First-principles data

DFT (r2SCAN) gives a single O$_2$ molecule in an interstitial position in amorphous 5:1 Ga-Zn oxide (charge -1, as a superoxide ion, with O bonded to Ga at 2.14 Å, and O bonded to Ga at 1.98 Å) (remark: a learned potential made the glass) a d_O–O of 1.314 Å, a highest harmonic vibrational frequency of the defect atoms (host fixed) of 1193 cm-1 and an average net Bader charge on that O of -0.38 e.